DFT results

FeAl3Si2 in Pbcn, (010) surface, ending in Si over Al by r²SCAN -> work function φ 4.32 eV
NdFe4Sb12 in Im-3, (110) surface, ending in 2 Sb over Fe2Sb2 by r²SCAN -> work function φ 4.61 eV
Ni2ZrLaGe2 in P-3m1, (10-11) facet, a half-occupied layer of Zr termination above Ni by r²SCAN -> work function φ 3.39 eV
Ni3FeCa2Ge4 in P-4m2, (001) facet, a half-occupied layer of Ca termination above Ni by r²SCAN -> work function φ 2.31 eV